Hydrogen substituting for fluorine (next to 2 Ni and 1 Zn) in ZnNi<sub>2</sub>SrF<sub>8</sub> (space group #65) (1 of 32 replaced) was studied in r2SCAN+rVV10, where its calculated widest band gap in the vicinity of the Fermi level equals 2.301 eV and its calculated HOMO-LUMO gap equals 2.301 eV.
Germanium substituting for nitrogen in Lu<sub>2</sub>C<sub>3</sub>N<sub>6</sub> (space group #155) (1 of 18 replaced) was studied in r2SCAN+rVV10, where its net spin magnetization integrated over the cell equals 1 μ_B and its maximum atom-resolved spin moment equals 0.100 μ_B.
Within SevenNet-0 (machine-learned potential), Ag<sub>2</sub>Ge<sub>4</sub>As<sub>3</sub>P<sub>3</sub> (space group #1) is found to have a bulk modulus B<sub>0</sub> of 49 GPa.
Platinum substituting for gold in AuCaSrSi<sub>3</sub> (space group #69) (1 of 4 replaced) was studied in r2SCAN+SOC, where its electronic DOS in a window of about ±0.4 eV centered on the Fermi energy equals 0.240 states/eV per atom.
Within hybrid DFT (HSE06), cobalt substituting for iridium in AlIr<sub>2</sub>Y<sub>3</sub>Mg<sub>3</sub> (space group #157) (1 of 6 replaced) is found to have an electronic DOS in a window of about ±0.4 eV centered on the Fermi energy of 0.514 states/eV per atom.
Niobium substituting for titanium in TiZr<sub>2</sub>GeO<sub>8</sub> (space group #21) (1 of 4 replaced) was studied in r2SCAN+D3(BJ), where its net spin magnetization integrated over the cell equals 1 μ_B and its maximum atom-resolved spin moment equals 0.300 μ_B.
Within r2SCAN+D3(BJ), ZrBr<sub>2</sub>I<sub>2</sub> (space group #2) is found to have an a of 7.017 Å, a b of 7.697 Å and a unit cell dimension c of 7.699 Å.
In<sub>2</sub>Cs<sub>2</sub>As<sub>2</sub>O(010) (space group #12) (4.3 Å thick) was studied in AM05, where its E<sub>vac</sub> − E<sub>VBM</sub> equals 2.12 eV.